| Crystal | Symmetry | System | Method | Remark | Result |
|---|---|---|---|---|---|
| ScRhIn5 | P4/mmm | - | DFT (PBEsol) | - | density of states N(E) averaged over approximately EF ± 0.4 eV 0.354 states/eV per atom |
| tetragonal AuIr3Y4 | #123 | Ta_{Y} center (13-fold site), 25% Ta | DFT (PBEsol) | - | density of states N(E) averaged over approximately EF ± 0.4 eV 0.656 states/eV per atom |
| hexagonal AlCuMg14 | #187 | neutral Al_{i} center, 48-atom cell | r²SCAN+D3(BJ) | - | density of states N(E) averaged over approximately EF ± 0.4 eV 0.356 states/eV per atom |
| Rh3Pt5 | I4/mmm | Zn substituting for Pt (next to 6 Pt and 6 Rh), 1 in 20 | DFT (PBEsol) | - | density of states N(E) averaged over approximately EF ± 0.4 eV 1.466 states/eV per atom |
| tetragonal Al3GaSc12 | #123 | neutral V_{Sc} center (site 5 of 5), 32-atom cell | HSE06 hybrid DFT | - | density of states N(E) averaged over approximately EF ± 0.4 eV 1.028 states/eV per atom |
| trigonal TaWVC3 | #156 | Cr_{V} center, 1 in 4 | DFT (PBEsol) | - | density of states N(E) averaged over approximately EF ± 0.4 eV 0.476 states/eV per atom; spin polarization ratio near the Fermi energy 0.18 %; net μ_spin per cell 0.949 μB; largest atomic spin magnetic moment 0.959 μB |
| BaCuAlSi2 | I-4m2 | - | HSE12 | - | density of states N(E) averaged over approximately EF ± 0.4 eV 0.155 states/eV per atom |
| tetragonal CoRhCaP2 | #119 | - | r²SCAN+rVV10 | - | density of states N(E) averaged over approximately EF ± 0.4 eV 0.428 states/eV per atom; spin polarization ratio near the Fermi energy 19.36 %; largest atomic spin magnetic moment 1.112 μB |
| tetragonal PtTi2 | #139 | neutral O_{i} center, 27-atom cell | DFT (PBEsol) | - | density of states N(E) averaged over approximately EF ± 0.4 eV 0.724 states/eV per atom |
| Y4ON | F222 | - | DFT-LDA | - | density of states N(E) averaged over approximately EF ± 0.4 eV 0.779 states/eV per atom |
| monoclinic Ta5HfC6 | #12 | - | DFT (PBEsol) | - | density of states N(E) averaged over approximately EF ± 0.4 eV 0.278 states/eV per atom |
| orthorhombic SnAu2Ca5 | #69 | - | HSE06 hybrid DFT | - | density of states N(E) averaged over approximately EF ± 0.4 eV 0.472 states/eV per atom |
| HfTe | P4/nmm | Mo substituting for Hf, 1 in 16 | DFT-LDA | - | density of states N(E) averaged over approximately EF ± 0.4 eV 0.582 states/eV per atom |
| Sr2Ca3Zn2 | P-1 | neutral Sr-on-Ca antisite (3-fold site), 35-atom cell | DFT (PBEsol) | - | density of states N(E) averaged over approximately EF ± 0.4 eV 1.200 states/eV per atom |
| rhombohedral NbZr2HfN4 | #166 | C_{N} center (next to 3 Hf and 3 Zr), 25% C | r²SCAN+SOC | - | density of states N(E) averaged over approximately EF ± 0.4 eV 0.291 states/eV per atom |
| tetragonal AgPdRb2F6 | #139 | neutral Ag_{i} center, 30-atom cell | HSE03 | doubtful: the run may have ended in a false, metastable or unconverged electronic or spin state | density of states N(E) averaged over approximately EF ± 0.4 eV 0.122 states/eV per atom |
| A15 SnNb3 | - | Mg_{Sn} center, 1 in 8 | HSE06 hybrid DFT | - | density of states N(E) averaged over approximately EF ± 0.4 eV 0.944 states/eV per atom |
| rhombohedral WVTi3C5 | #160 | neutral Va_{C} center (site 1 of 5), 40-atom cell | HSE06 hybrid DFT | - | density of states N(E) averaged over approximately EF ± 0.4 eV 0.261 states/eV per atom |
| BaSi2 | R-3m | Sr substituting for Ba, 1 in 8 | r2SCAN meta-GGA | - | density of states N(E) averaged over approximately EF ± 0.4 eV 0.274 states/eV per atom |
| cubic MgBa3O | #221 | - | HSE06 hybrid DFT | - | density of states N(E) averaged over approximately EF ± 0.4 eV 0.760 states/eV per atom |
| V3Ta2NbC6 | P4mm | - | r2SCAN meta-GGA | - | density of states N(E) averaged over approximately EF ± 0.4 eV 0.454 states/eV per atom |
| HfRhPtZn | I-4m2 | Ga substituting for Pt, 1 in 8 | HISS | - | density of states N(E) averaged over approximately EF ± 0.4 eV 0.288 states/eV per atom |
| Mn2Ni3Ge | R-3m | neutral Ge vacancy, 24-atom cell | r²SCAN+rVV10 | - | density of states N(E) averaged over approximately EF ± 0.4 eV 0.625 states/eV per atom; spin polarization ratio near the Fermi energy -31.36 %; net μ_spin per cell 37.16 μB; largest atomic spin magnetic moment 4.077 μB |
| tetragonal NiRh2Ta | #123 | neutral H_{i} center, 32-atom cell | WC | - | density of states N(E) averaged over approximately EF ± 0.4 eV 0.625 states/eV per atom |
| rhombohedral Sc2YN | #166 | neutral Y_{Sc} center, 36-atom cell | HSE06 hybrid DFT | - | density of states N(E) averaged over approximately EF ± 0.4 eV 0.786 states/eV per atom |
| gamma′-Ni3Al | Pm-3m | Fe substituting for Al, 12.5% Fe | DFT (PBEsol) | - | density of states N(E) averaged over approximately EF ± 0.4 eV 0.920 states/eV per atom; spin polarization ratio near the Fermi energy -22.81 %; net μ_spin per cell 9.479 μB; largest atomic spin magnetic moment 2.819 μB |
| NbWMoSe6 | Cm | Bi substituting for Se (site 3 of 6), 1 in 18 | rVV10 | - | density of states N(E) averaged over approximately EF ± 0.4 eV 0.399 states/eV per atom |
| Ta2Nb4Si5 | C2/c | W substituting for Ta, 1 in 8 | r²SCAN+SOC | - | density of states N(E) averaged over approximately EF ± 0.4 eV 0.485 states/eV per atom |
| L12 Co3V | - | - | BLYP | - | density of states N(E) averaged over approximately EF ± 0.4 eV 0.988 states/eV per atom |
| NiAl7 | Fm-3m | neutral Al vacancy (next to 10 Al and 2 Ni), 64-atom cell | r2SCAN meta-GGA | doubtful | density of states N(E) averaged over approximately EF ± 0.4 eV 0.444 states/eV per atom |
| cubic SnTa3 | #223 | Si_{Sn} center, 1 in 8 | r²SCAN+SOC | - | density of states N(E) averaged over approximately EF ± 0.4 eV 0.899 states/eV per atom |
| Sr2MgAu3Al4 | P-4m2 | - | r²SCAN+D3(BJ)-ATM | - | density of states N(E) averaged over approximately EF ± 0.4 eV 0.462 states/eV per atom |